r²SCAN run on Ta3NbRu4 (space group I4/mmm) finished: DOS near E_F (about ±0.4 eV) = 0.959 states/eV per atom
GGA-PBEsol run on Ni3O4 (space group Cmmm), neutral O vacancy (4-fold site), 28-atom cell (remark: doubtful) finished: DOS near E_F (about ±0.4 eV) = 0.517 states/eV per atom, electron spin polarization in an energy window around E_F = -3.41 %, cell spin magnetic moment = 2.578 μ_B, largest atomic spin magnetic moment = 1.212 μ_B
HSE06+D3(BJ) run on triclinic TaW3S5Se3 (space group P1), Br on the Se site (site 3 of 3), substituted fraction x = 1/6 finished: DOS near E_F (about ±0.4 eV) = 0.129 states/eV per atom
vdW-DF2 run on hexagonal Ni2Ge (dinickel germanide) (space group P63/mmc), Pb on the Ge site, substituted fraction x = 1/12 finished: DOS near E_F (about ±0.4 eV) = 0.566 states/eV per atom
r²SCAN+SOC run on tetragonal Pt8Al21 (space group I41/a), Ni on the Pt site (10-fold site), substituted fraction x = 1/16 finished: DOS near E_F (about ±0.4 eV) = 0.197 states/eV per atom
SG4 run on hexagonal ZnWN2 (space group P63mc), vanadium on the W site, substituted fraction x = 1/8 finished: DOS near E_F (about ±0.4 eV) = 0.091 states/eV per atom
r²SCAN run on cubic MgNi3B (space group Pm-3m) (remark: doubtful: the average over energy may be far from the value at the Fermi level itself, and can even change the other way) finished: DOS near E_F (about ±0.4 eV) = 0.537 states/eV per atom
HSE run on orthorhombic ScRh4Ga3 (space group Pmmm), neutral Sc on the Rh site (next to 6 Ga, 6 Rh and 2 Sc), 32-atom supercell finished: DOS near E_F (about ±0.4 eV) = 0.249 states/eV per atom
r²SCAN run on tetragonal Fe6GaAl (space group P4/mmm), Pb on the Al site, substituted fraction x = 1/4 finished: DOS near E_F (about ±0.4 eV) = 0.466 states/eV per atom, electron spin polarization in an energy window around E_F = -33.72 %, cell spin magnetic moment = 58.51 μ_B, largest atomic spin magnetic moment = 2.623 μ_B
r²SCAN+rVV10 run on tetragonal IrRhNi2 (space group I-4m2), Pd on the Ir site, substituted fraction x = 1/9 finished: DOS near E_F (about ±0.4 eV) = 1.304 states/eV per atom
GGA-PBEsol run on Sr2AuZn4Ge3 (space group C222), La substituting for Sr, 1 in 6 finished: DOS near E_F (about ±0.4 eV) = 0.302 states/eV per atom
TASK run on hexagonal Mg14MnGa (space group P-6m2) finished: DOS near E_F (about ±0.4 eV) = 0.327 states/eV per atom, electron spin polarization in an energy window around E_F = -17.01 %, largest atomic spin magnetic moment = 4.352 μ_B
HISS run on Sn3PtS5Te3 (space group Cm), Bi substituting for Sn (site 1 of 3), 1 in 6 finished: DOS near E_F (about ±0.4 eV) = 0.180 states/eV per atom
HSE run on tetragonal Ni2AuGa (space group P4/mmm), Pb on the Ga site, substituted fraction x = 1/8 (remark: doubtful: the average over energy may be far from the value at the Fermi level itself, and can even change the other way) finished: DOS near E_F (about ±0.4 eV) = 0.197 states/eV per atom
rev-vdW-DF2 run on eta2-AlCu, neutral Cu vacancy (site 2 of 3), 30-atom supercell finished: DOS near E_F (about ±0.4 eV) = 0.208 states/eV per atom
HSE run on trigonal Ba2Pt4InSn (space group P-3m1) finished: DOS near E_F (about ±0.4 eV) = 0.361 states/eV per atom
r²SCAN run on TiNb6Ga (space group Amm2), Hf substituting for Ti, 1 in 4 finished: DOS near E_F (about ±0.4 eV) = 0.992 states/eV per atom
HSE run on orthorhombic BaSrGe2 (space group Pmc21), La on the Ba site, substituted fraction x = 1/8 finished: DOS near E_F (about ±0.4 eV) = 0.344 states/eV per atom
DFT-LDA run on monoclinic Ca3Ag8Ga (space group Cm) finished: DOS near E_F (about ±0.4 eV) = 0.441 states/eV per atom
OFR2 run on monoclinic MgPt2Si2 (space group C2/m) finished: DOS near E_F (about ±0.4 eV) = 0.279 states/eV per atom
r²SCAN+D3(BJ) run on PdNb2S4Se2 (space group C2/m), Au substituting for Pd, 1 in 5 finished: DOS near E_F (about ±0.4 eV) = 0.181 states/eV per atom
HSE run on trigonal TaNbN (space group P-3m1), neutral N vacancy (next to 6 Ta), 24-atom supercell finished: DOS near E_F (about ±0.4 eV) = 0.420 states/eV per atom
SG4 run on rhombohedral Ti2NAs (space group R3m) finished: DOS near E_F (about ±0.4 eV) = 0.295 states/eV per atom
GGA-PBEsol run on tetragonal Rb3PtO4 (space group I4/mmm), neutral O vacancy, 32-atom supercell finished: DOS near E_F (about ±0.4 eV) = 0.775 states/eV per atom
HSE run on tetragonal MgZrRuRh (space group P4mm), Cu on the Mg site, substituted fraction x = 1/8 finished: DOS near E_F (about ±0.4 eV) = 0.350 states/eV per atom
HSE run on orthorhombic Ag5Cu3 (space group Pmm2), In on the Ag site (next to 7 Ag and 6 Cu), substituted fraction x = 1/20 finished: DOS near E_F (about ±0.4 eV) = 0.248 states/eV per atom
r²SCAN+D3(BJ) run on hexagonal VMo2NbSe8 (space group P-6m2) (remark: doubtful: the run may have ended in a false, metastable or unconverged electronic or spin state) finished: DOS near E_F (about ±0.4 eV) = 0.288 states/eV per atom, electron spin polarization in an energy window around E_F = -0.16 %
r²SCAN run on orthorhombic Y2Pd6PS7 (space group I222), intermediate pair finished: DOS near E_F (about ±0.4 eV) = 0.237 states/eV per atom
TM run on Ba2CaAu (space group P4/mmm), Zn substituting for Au, 1 in 8 finished: DOS near E_F (about ±0.4 eV) = 1.060 states/eV per atom
r²SCAN+D3(BJ) run on tetragonal Ba2MgGa7 (space group P-4m2) finished: DOS near E_F (about ±0.4 eV) = 0.270 states/eV per atom
HSE run on orthorhombic NiSi (nickel monosilicide) (space group Pmmn) finished: DOS near E_F (about ±0.4 eV) = 0.205 states/eV per atom
r²SCAN run on tetragonal RhIn2 (space group I4/mcm), neutral B interstitial defect, 24-atom supercell finished: DOS near E_F (about ±0.4 eV) = 0.440 states/eV per atom